Computed values

diamond-cubic Ge (space group Fd-3m, no. 227), neutral monovacancy (VGe), 32-atom supercell, elemental reference states by GGA-PBE → ΔE_f 2.6 eV [experiment: Ge (Fd-3m): vacancy formation energy 192.9 kJ/mol]
SnGe2O6 (space group C2, no. 5), neutral Ge interstitial (Ge_{i}), 36-atom supercell, elemental reference states by r²SCAN+rVV10 → ΔE_f 1.9 eV
Ni2In3 (space group P-3m1), neutral In-on-Ni antisite, 30-atom cell, Ni-rich by MACE-MPA-0 (machine-learned potential) → ΔE_f 2.1 eV
Zn2GeO4 (space group I-42d), neutral Zn vacancy, 28-atom cell, from the pure elements by GGA-PBEsol → ΔE_f 6.4 eV
Nb2CSn MAX phase (space group P63/mmc), neutral C-on-Sn antisite, 32-atom cell, from the pure elements by GGA-PBEsol → ΔE_f 3.0 eV
Hg3Zn2SeTe4 (space group Cm), neutral Cu interstitial, 30-atom cell, from the pure elements by PW91 (remark: doubtful: it includes the strain energy of another functional's geometry) → ΔE_f 1.8 eV
lanthanum zinc silicide (LaZn3Si2) (space group P6/mmm, no. 191), neutral La-site vacancy (VLa), 36-atom supercell, elemental reference states by GGA-PBE (remark: doubtful: it includes the strain energy of another functional's geometry) → ΔE_f 3.0 eV
scandium nitride (ScN) (space group I4/mmm, no. 139), neutral Sc-site vacancy (VSc), -3% biaxial (001) strain, 32-atom supercell, N-rich conditions by GGA-PBE → ΔE_f 5.2 eV
Nb3Ag intermetallic (space group P2/m, no. 10), neutral Ag-site vacancy (VAg), Nb-rich limit, 32-atom supercell by GGA-PBEsol → ΔE_f 2.4 eV
NaCrSSe (space group R3m), neutral Na vacancy, 28-atom cell, from the pure elements by GGA-PBEsol (remark: doubtful: it includes the strain energy of another functional's geometry) → ΔE_f 2.1 eV
gallium aluminum antimonide (GaAl2Sb3) (space group P3m1, no. 156), neutral Al-site vacancy (VAl) (site 2 of 2), 24-atom supercell, elemental reference states by PET-MAD-S 1.6 (machine-learned potential) → ΔE_f 2.7 eV
PbGe3Te4 (space group Cm, no. 8), neutral Ge-on-Te antisite defect (GeTe) (site 3 of 3), 24-atom supercell, elemental reference states by SCAN (remark: doubtful: it includes the strain energy of another functional's geometry) → ΔE_f 1.5 eV
Pb2HfTiO6 (space group I4mm), neutral O vacancy (next to 1 Ti), 30-atom cell, from the pure elements by GGA-PBE → ΔE_f 5.0 eV
WSTe (space group P-3m1, no. 164), neutral Te-site vacancy (VTe), -2.25% biaxial strain in the (0001) plane of the ordered structure, 24-atom supercell, referenced to the pure elements by optB88-vdW (remark: doubtful: the result may owe much to the strain of another method's geometry) → ΔE_f 0.6 eV
sodium bismuth titanium oxide (NaBiTi2O6) (space group R3, no. 146), neutral Bi-on-Ti antisite defect (BiTi) (6-fold site), 40-atom supercell, elemental reference states by r²SCAN+D3(BJ) (remark: doubtful: it includes the strain energy of another functional's geometry) → ΔE_f 8.0 eV
Ba2ZrHfO6 (space group P4/mmm), neutral Zr-on-Ba antisite, 30-atom cell, from the pure elements by GGA-PBEsol → ΔE_f 3.9 eV
W4Se5S3 (space group Cm), neutral S-on-W antisite (site 4 of 4), 24-atom cell, from the pure elements by PBE+D3(BJ) → ΔE_f 5.0 eV
Sn2GeSiO8 (space group C2, no. 5), neutral Ge interstitial (Ge_{i}), 24-atom supercell, elemental reference states by GGA-PBEsol → ΔE_f 0.8 eV
InGaSe2, neutral In-on-Ga antisite in a sheet, 32-atom cell, from the pure elements by TPSS (remark: doubtful: it includes the strain energy of another functional's geometry) → ΔE_f 0.1 eV
MgCdGe2As4 (space group I-4), neutral Ge-on-Mg antisite, 32-atom cell, from the pure elements by PET-OMAD-S+D3(BJ) (machine-learned potential) → ΔE_f 1.5 eV
Mg2Si (space group Fm-3m), neutral Si interstitial, 24-atom cell, Si-rich by GGA-PBEsol → ΔE_f 1.7 eV
Ta2VOs intermetallic (space group Fm-3m, no. 225), neutral Os-site vacancy (v_{Os}), 32-atom supercell, elemental reference states by PW91 (remark: doubtful: it includes the strain energy of another functional's geometry) → ΔE_f 4.4 eV
lutetium indium nitride (Lu3In2N5) (space group C2/m, no. 12), neutral N-site vacancy (VN) (site 3 of 3), 30-atom supercell, elemental reference states by PET-OMAD-S (machine-learned potential) → ΔE_f 1.3 eV
GaAlPSb (space group P3m1, no. 156), neutral P-site vacancy (VP), 36-atom supercell, elemental reference states by GGA-PBE (remark: doubtful: it includes the strain energy of another functional's geometry) → ΔE_f 1.8 eV